Simulation summary

[r²SCAN] an extra Ba atom in amorphous Si2N2O, charge +2, mean over cells' lowest sites (remark: this method missed its lab check; a learned potential made the glass): nearest-neighbor distance of Ba = 2.59 Å